Calculated properties

Calculations on VIr2Pt [Ama2, orthorhombic] with r²SCAN yield an imaginary part of the interband dielectric function at 3 eV of 30 and an imaginary part of the interband dielectric function at 5 eV of 8.9.
With r²SCAN, we obtain for alpha′H-Ca2SiO4 a computed minimum vertical gap between the valence and conduction bands of 5.21 eV.
With r²SCAN, we obtain for L12 MnNi3 a magnetic moment per atom of 1.39 μ_B/atom. As measured, it has a saturation moment per atom of 1.02 μB (atomically ordered).
With r²SCAN+U, we obtain for LiTiF4 [Cmmm, orthorhombic] a ΔE_hull of 0.0 meV/atom and a density of 3.26 g cm⁻³.
With r²SCAN, we obtain for PdCu2Au [Pmmn, orthorhombic] a number of 4d electrons per palladium atom in filled states of 9.5, a centroid of the occupied Pd 4d PDOS (E_F = 0) of -2.70 eV, a number of 3d electrons per copper atom in filled states of 9.8, a centroid of the occupied Cu 3d PDOS (E_F = 0) of -2.34 eV, a number of 5d electrons per gold atom in filled states of 9.7 and a centroid of the occupied Au 5d PDOS (E_F = 0) of -4.80 eV.
Calculations on Mg5Ga2 [C2/c, monoclinic] with r²SCAN yield an imaginary part of the interband dielectric function at 3 eV of 11 and an imaginary part of the interband dielectric function at 5 eV of 2.0.
With r²SCAN, we obtain for CuAgZnAl [P4mm, tetragonal] a real part of the dielectric function at 633 nm of -8.1 and an imaginary part of the dielectric function at 633 nm of 26.
With r²SCAN+rVV10 shifted to the HSE06 gap, we obtain for RhTeI [P21/m, monoclinic] a computed blueshift of the absorption onset from the bandgap of 0.30 eV, a threshold energy for direct absorption of 10 per micrometer of 1.64 eV, an α_direct at λ = 589 nm of 32 per μm and an ideal solar cell efficiency η (thickness L = 0.5 μm, direct absorption) of 24.3 %.
Calculations on Ti2MoSn [Cmcm, orthorhombic] with r²SCAN yield a B_0 of 152 GPa.
Calculations on Na3La3SnS8 [R-3m, rhombohedral] with r²SCAN+rVV10 yield a ΔE_hull of 71 meV/atom, an E_coh per atom of 4.72 eV atom⁻¹, a density of 3.70 g cm⁻³ and an energy of formation including the spin-orbit interaction of -1.772 eV atom⁻¹.
With r²SCAN, we obtain for Ba2Au3In4Ge [P-4m2] a bandwidth of hyperbolic dispersion of 0.00 eV and a mean imaginary part of the interband dielectric function from 800 to 2500 nm of 45.
With r²SCAN+rVV10, we obtain for Er2NCl3 [C2/m, monoclinic] a minimum Er–N interatomic distance of 2.20 Å and a minimum Er–Cl interatomic distance of 2.70 Å.
With r²SCAN, we obtain for Y2InAl [P4/mmm] a B_0 of 64 GPa.
Calculations on PdPt2Zn8 [Immm, orthorhombic] with r²SCAN yield a DOS at the Fermi level (SOC included) of 0.26 per eV per atom.
Calculations on CaMgPtSn [Amm2, orthorhombic] with r²SCAN yield a real part of the dielectric function at 633 nm of -1.1 and an imaginary part of the dielectric function at 633 nm of 16.
With r²SCAN+rVV10, we obtain for K2CaMgBi2 [P-4m2, tetragonal] an electron effective mass m* of 0.14 mₑ.